First-principles data

lonsdaleite-structure carbon 20 microns thick with 2.8 × 10¹⁶ dopants per cm³ by Quantum ESPRESSO (PBE) => breakdown voltage 1060 V, drift velocity of electrons at breakdown 1.47 10⁷ cm/s, hole-initiated impact ionisation threshold (E$_{th}$,h) 6.40 eV